{"compound": "bare Si(001)-2×1", "system": "band of the Ge-H stretch of GeH bonded to three Si (one mode per cell) at the reacting site after the step H2O(g) → OH* + H* (at the two atoms of one dimer (bare Si and bare Ge)), 2.4 nm² per periodic cell", "method": "DFT (PBEsol)", "remark": "the product may have lower forms", "mean bond length ⟨r⟩ of the stretching bonds [Å]": 1.546}
{"compound": "HfO2/SiO2 on Si(001)", "system": "Si atom (bonded to 3 Si at 2.34 to 2.40 Å and 1 Al at 2.38 Å; bonded to the added Al; 1.7 Å into the Si from the Si/SiO2 interface at the channel's upper face) at a Si dangling bond (backed by two Si and one O) with Al in place of the Si (charge 0; 0.7 Å into the Si from the Si/SiO2 interface at the channel's upper face) in a stack", "method": "HSE06 ΔSCF", "remark": "atoms' shifts narrowly missed their lab check; one small model of the interface; the frozen core made Si's shifts 12% too large in test molecules", "Si 2p core-level shift (CLS) referenced to the same atom in the defect-free cell [eV]": -0.26}
{"compound": "amorphous In-Zn oxide (In:Zn = 1:5)", "system": "O atom (bonded to 1 In and 2 Zn; to 1 In and 3 Zn without the defect; 3.52 Å from the defect) at an O vacancy (charge +2; the missing O was bonded to 1 In and 3 Zn; nearest metals Zn at 2.2 Å, In at 2.3 Å, Zn at 2.3 Å, Zn at 2.5 Å and Zn at 3.3 Å)", "method": "LAK on r2SCAN geometries", "remark": "such values missed their lab check; a learned potential made the glass", "¹⁷O quadrupolar coupling constant C_Q [MHz]": -5.37}
{"compound": "hexagonal La2O3", "space_group": "P-3m1, no. 164", "system": "O interstitial neighboring an O interstitial (O_{i}–O_{i}), charge -2, at a 6-fold site of O, C1 symmetry, atom: the defect's O nearest to La, with 6 La and 6 O as neighbours", "method": "r2SCAN meta-GGA", "largest principal self-force constant with all other atoms frozen [eV/Å²]": 9.09, "middle eigenvalue of the on-site force-constant matrix with all other atoms held fixed [eV/Å²]": 8.45, "smallest eigenvalue of the on-site force-constant matrix with all other atoms held fixed [eV/Å²]": 5.70}
{"compound": "attack of two HF molecules in water that cleaves the Ti–O bond of Ti(OH)3-OTi(OH)3 (a molecular model of TiO2)", "system": "reactants plus 3 explicit H2O, preformed etchant complex conc. 1 M, incoming group attaches to the metal first", "method": "ωB97M-V/C-PCM//B3LYP-D4", "remark": "this method missed its lab check; the change with temperature is unreliable; the metal has fewer neighbors than in many solids, so may react far more easily than its film; the metal may hold too few waters; ωB97M-V's barriers on metals are below measured ones; forms with a further bridge, which can be much lower, were left out", "log10 of the Eyring rate constant per bond (s⁻¹) at 80 °C and 1 M preassociated etchant": 3.9}
{"compound": "SiO2(101) (α-cristobalite, 4.9 single silanols/nm²)", "system": "band of the bend of OH bonded to Ga (one mode per cell) at the reacting site after the step Ga-O-H* + HfCl4 → Ga-O-HfCl3* + HCl (earlier: GaMe3 binds at O-H and loses Me as CH4, then H2O replaces the grafted group's Me with OH, releasing CH4 (twice)), 1.6 nm² per periodic cell", "method": "DFT (PBEsol)", "remark": "not checked against measurements; another conformer than in r2SCAN+rVV10; the product may have lower forms", "IR band intensity per simulation cell (electric field along the surface normal) [km/mol]": 29}
{"compound": "zinc-blende InP", "space_group": "F-43m", "system": "Sb migration by the interstitial mechanism, path: the lowest for long-range travel, charge +1", "method": "DFT (PBEsol)", "remark": "a rival form or path lies close; the same calculation in r2SCAN missed its lab check", "lowest principal value of the elastic dipole difference, saddle point minus orientation-averaged ground state (positive = expansive) [eV]": -6.9, "intermediate principal component of the activation elastic dipole, saddle point minus orientation-averaged ground state (positive if it expands the crystal) [eV]": -2.8, "ΔP_max, largest principal elastic dipole of the transition state after subtracting the orientation-averaged ground-state dipole (positive for dilatation of the crystal) [eV]": 4.7}
{"compound": "Rh", "space_group": "Fm-3m, no. 225", "system": "substitutional P on the Rh site at the 1/2⟨110⟩ edge dislocation, b = 1/2⟨110⟩, line direction ⟨112⟩, slip plane (111), defect spacing of 9.3 Å along the line", "method": "DFT (PBEsol)", "nearest-neighbor distance of P at the dislocation core [Å]": 2.40, "Löwdin Q(P), core site [e]": -0.05, "distance from the dislocation core center to the most stable site [Å]": 4.0, "ΔV/V (Voronoi) of its most favorable site in the clean core [%]": -2.3}
{"compound": "reaction NiCp(NO)* → Ni(NO)* + (Cp)* on Ni-terminated δ-Ni2Si(100) (axes b < a < c) precovered with 7.6 H per nm²", "system": "slab cell with a surface area of 1.05 nm²", "method": "optB88-vdW//rev-vdW-DF2", "remark": "the same calculation in rev-vdW-DF2 missed its lab check on clean surfaces' barriers; the barrier may be too high, as the path starts above the reactants' lowest state; the layer rearranges into a higher form than its reference, and a lower one may exist; the clean surface was searched harder than the layer", "ΔETS relative to the clean surface (gas-phase reference for both) [eV]": 0.99}
{"compound": "Hf(NMe2)4 adsorbed on fluorinated wurtzite ZnO(0001), with 5.6 bridging F per nm²", "system": "molecularly adsorbed at 0.92 per nm²", "method": "r2SCAN+rVV10", "remark": "the gap nearly closes, so it's sensitive to the cell and method; the slab has an unscreened polarization field; a bond of the surface opens", "Bader charge on the adsorbate (net, positive for electron loss) [e]": 0.32, "change in vacuum level on adsorption [eV]": -0.53}
{"compound": "interfacial N dangling bond backed by three Ga, with H added, in HfO2/GaN(0001)", "system": "interface 2 (HfO2 on N-polar GaN(000-1)), 1.2 Å into the GaN", "method": "r2SCAN meta-GGA", "remark": "one site in one model; a lower structure may be missing; not checked against measurements", "energy change upon passivation, with atoms supplied by or released as H2 molecules and the Fermi energy at the center of the GaN bandgap (negative when exothermic) [eV]": -1.30}
{"compound": "gas-phase dissociative ionization e⁻ + HfCp(NMe2) → Hf(NMe2)⁺ + Cp + 2 e⁻", "method": "CCSD(T)//ωB97X-D3(BJ)", "remark": "not checked against measurements; spin-contaminated", "thermochemical onset at 0 K [eV]": 10.10}
{"compound": "Mo1 Si2", "space_group": "I4/mmm, no. 139", "system": "Nb at the Mo position (NbMo)", "method": "r2SCAN meta-GGA", "Nb Bader charge [e]": 0.75, "μ(Nb) [μB]": 0, "V_rel [Å³]": 3.4, "shortest Nb-Si interatomic distance [Å]": 2.62, "shortest Nb-Mo interatomic distance [Å]": 3.22}
{"compound": "cubic BP", "system": "Ta interstitial (Ta_{i}), defect charge +1, conc. 1E20 cm-3, temp. 300 K, relaxation-time approx., w/o free-carrier scattering", "method": "PBEsol (partly with r2SCAN force constants) + T-matrix and Boltzmann transport", "remark": "the same calculation in r2SCAN missed its lab check on dopants that give free carriers; from a small supercell, whose images affect the defect strongly", "frequency below which phonons carry 50% of the heat [THz]": 2.5, "cutoff phonon mean free path for 50% accumulation of κ_lat [nm]": 160}
{"compound": "the gas-phase dissociative electron attachment e⁻ + BMe2(NiPr2) → BMe2⁻ + NiPr2", "method": "PBE0-D3(BJ)//ωB97X-D3(BJ)", "remark": "not checked against measurements", "thermochemical onset at 0 K [eV]": 5.02}
{"compound": "cubic Y2O3", "space_group": "Ia-3", "system": "Si on Y's site next to interstitial O, in its lowest form at each charge", "method": "DD-r2SCAN", "remark": "the pair may not be bound; not checked against measurements", "transition level (3-/-) above Ev [eV]": 6.10, "pressure coefficient of ε(-1/-3) − EV [meV/GPa]": 20, "pressure derivative of the (-1/-3) level depth below the conduction-band minimum [meV/GPa]": 9}
{"compound": "Si-substituted AlAs (F-43m, 3.12% Si occupancy on the Al site, 6.8×10²⁰ cm⁻³)", "system": "neutral dopants arranged periodically, fixed undoped r2SCAN cell, without spin-orbit interaction", "method": "r2SCAN meta-GGA", "remark": "not checked against measurements", "shift of the valence band maximum on doping, referenced to the host atomic cores [eV]": -0.031, "spectral weight retained by the valence band edge [%]": 99, "VBM weight on Si [%]": 0.3, "ΔEC on doping (host-core aligned) [eV]": -0.057, "spectral weight retained by the conduction band edge [%]": 98, "Si character at the bottom of the conduction band [%]": 4.6}
{"compound": "complex of one nitrogen vacancy and 2 hydrogen atoms near the interface of Si3N4 on the polar surfaces of Al0.25Ga0.75N", "system": "1.4 Å deep in Al0.25Ga0.75N, measured from interface 1, its cation face (0001) adjoining Si3N4", "method": "TASK", "remark": "one site in one model; a metastable level in HSE06; the passivant doesn't stay bonded at the defect; its depth differs with its charge; the same calculation in HSE06 missed its lab check", "energy of the +3/+2 transition level relative to the valence-band edge of Al0.25Ga0.75N [eV]": 1.93, "energy of the +2/+1 transition level relative to the valence-band edge of Al0.25Ga0.75N [eV]": 1.32}
{"compound": "beta-Ga2O3", "system": "Mo at the Ga position (MoGa), Ga sublattice position coordinated by 6 O atoms, mean separation 2.00 Å, total spin magnetization 2 μB (charge state +1), 3 μB (charge state 0)", "method": "DD-r2SCAN", "remark": "the host also self-traps holes; such values missed their lab check", "spectral width of the emission at T = 0 K (h⁺ capture, initial q = 0) [eV]": 0.57}
{"compound": "interstitial O near the interface of amorphous Al2O3 on amorphous In3GaZn2O8", "system": "2.4 Å into the amorphous In3GaZn2O8 from interface 1, bonded to 2 Ga + 1 O at charge +2, bonded to 2 Ga + 1 Zn at charge -2", "method": "TASK", "remark": "one site in one model; one charge is only metastable; the glass itself may hold the carrier; the defect moves or rebonds away from this site; not converged with the cell's size; the same calculation in HSE06 missed its lab check", "thermodynamic charge-state transition energy (+2/+1) measured from the valence band top of amorphous In3GaZn2O8 [eV]": -0.50}
{"compound": "SiO2 on (11-20) 4H-SiC", "system": "Si atom (bonded to 2 O at 1.62 Å and 2 C at 1.78 to 1.91 Å; 2.6 Å from the defect's centre; 0.2 Å into the amorphous SiO2 from the interface) at Si on C's site (charge 0; 2.0 Å into the 4H-SiC from the interface) in a stack", "method": "r2SCAN ΔSCF on HSE06 geometries", "remark": "atoms' shifts narrowly missed their lab check; one small model of the interface; the frozen core made Si's shifts 12% too large in test molecules; includes this model's interface dipole", "Si 2p core-level shift relative to the mean binding energy inside defect-free 4H-SiC [eV]": 0.74}
{"compound": "ordered Mg0.25Zn0.75Se", "space_group": "P-43m, no. 215", "system": "Ir at the Zn position (IrZn), alloy with an ordered atomic arrangement", "method": "DD-RSH-CAM", "full width at half maximum of the emission band at 300 K for electron capture at charge +1 [eV]": 0.38}
{"compound": "initially unpassivated 4H-SiC(11-20) with 14.9 nm⁻² adsorbed Cl", "system": "reaction HCl(g) → Cl(surface) + 1/2 H2(g), 1.07 nm² slab cell", "method": "HSE06//r2SCAN+rVV10", "remark": "r2SCAN+rVV10 missed its lab check on metals; a rebuilt layer, which a real surface needn't reach", "avg. reaction energy, zero to current coverage [eV]": -0.71}
{"compound": "wurtzite GaN", "space_group": "P63mc", "system": "Mg on Ga's site next to Mn on Ga's site, charge -1, spin 2, about Cs symmetry, nucleus: Mn with 4 N at 1.89 to 2.02 Å, part of the defect and with the most spin", "method": "r2SCAN on HSE06 geometries", "site spin magnetisation (Voronoi-cell integration) [electrons]": 3.708}
{"compound": "Co substituting for Ni at the Σ3 (111)[1-10] symmetric tilt grain boundary in CsCl-type NiAl", "system": "3.52 solute atoms per nm²", "method": "DFT-LDA", "remark": "the functionals differ on the solute's moment", "magnetic moment of the Co impurity [μB]": 0.00}
{"compound": "HCHO* dissociation into HCO* + H* on the Ir(111) surface at an acac coverage of 3.1 nm⁻²", "system": "1.61 nm² cell, acac: acetylacetonate", "method": "RPBE//rev-vdW-DF2", "remark": "the layer has a lower arrangement that the search missed; the layer rearranges into a higher form than its reference, and a lower one may exist; the search may have missed a lower arrangement of the layer; the saddle is mainly another motion than the bond's breaking; the clean surface's cell may differ in width; the clean surface's value is doubtful", "ΔETS relative to the clean surface (gas-phase reference for both) [eV]": 0.50}
{"compound": "the reaction cyclo[CH(O)CH2CH2CHCHCH2CH2CH]* → cyclo[C(O)CH2CH2CHCHCH2CH2CH]* + H* on Pt(111)", "method": "r2SCAN+rVV10//rev-vdW-DF2", "remark": "the same calculation in rev-vdW-DF2 missed its lab check; the barrier may be far too high, as the top wasn't joined to the reactant; no saddle, as the path falls straight to the products", "Ea along the proposed path (from the adsorbed reactant) [eV]": 0.25}
{"compound": "splitting of SiH3CH3* into CH3* and SiH3* on the silicon-terminated (111) face of CoSi2 already carrying 5.4 adsorbed cobalt atoms per square nanometer", "system": "slab cell with a surface area of 1.12 nm²", "method": "r2SCAN+rVV10//rev-vdW-DF2", "remark": "the same calculation in rev-vdW-DF2 missed its lab check on clean surfaces' barriers; may include the slab's own magnetism; an adsorbed state may be short-lived; it may split as it lands; only an estimate, as no saddle converged", "barrier height from the adsorbed reactant to the transition state [eV]": 0.54}
{"compound": "initially clean GaAs(110) after adsorption of 11.8 Cl atoms per nm²", "system": "reaction HCl(g) → Cl(surface) + 1/2 H2(g), 1.35 nm² slab cell", "method": "HSE06//r2SCAN+rVV10", "remark": "r2SCAN+rVV10 missed its lab check on metals; a rebuilt layer, which a real surface needn't reach", "avg. reaction energy, zero to current coverage [eV]": -0.49}
{"compound": "intergranular silver diffusion along the Σ3(111)[1-10] symmetrical tilt boundary in fcc copper", "method": "RPBE", "remark": "the same calculation in r2SCAN missed its lab check", "migration energy of the substitutional silver–copper vacancy complex along [1-10] [eV]": 0.66, "migration energy of the substitutional silver–copper vacancy complex along [11-2] [eV]": 0.66}
{"compound": "a-InGaZnO (In:Ga:Zn = 1:2:1)", "system": "O atom (bonded to 1 In and 2 Ga; to 1 In, 2 Ga and 1 Zn without the defect; 2.12 Å from the defect) at an O vacancy holding one H (charge +1; as H on metal; the missing O was bonded to 1 In and 2 Ga; nearest metals Ga at 1.8 Å, Ga at 2.2 Å, In at 3.3 Å, In at 3.4 Å and Ga at 3.5 Å)", "method": "r2SCAN meta-GGA", "remark": "not checked against measurements; a learned potential made the glass; without the cell's charged background, about 0.2 eV higher per unit of positive charge; with the core hole its sign may differ", "initial-state ΔBE(O 1s) vs. the O mean in the defect-free film [eV]": -0.04, "initial-state O 1s core-level shift (CLS) from the same atom's binding energy in the pristine structure [eV]": 0.23}
{"compound": "a-InGaZnO (In:Ga:Zn = 1:4:1)", "system": "Ga atom (neighbours O at 1.83, 1.87 and 1.88 Å; H at 1.60 Å; nearest metal Ga at 3.04 Å; 1.6 Å from the defect) at an O vacancy holding one H (charge -1; as H on metal; the missing O was bonded to 1 In, 1 Ga and 1 Zn; nearest metals Ga at 1.7 Å, In at 2.0 Å, Zn at 2.2 Å, Ga at 3.2 Å and Ga at 3.7 Å)", "method": "r2SCAN meta-GGA", "remark": "not checked against measurements; a learned potential made the glass; metals trap two of the electrons, and in HSE06 such forms are almost never as stable as charge +1; without the cell's charged background, about 0.2 eV higher per unit of positive charge; with the core hole its sign may differ", "initial-state ΔBE(Ga 1s) vs. the Ga mean in the defect-free film [eV]": 0.42, "initial-state Ga 1s core-level shift (CLS) from the same atom's binding energy in the pristine structure [eV]": 0.35}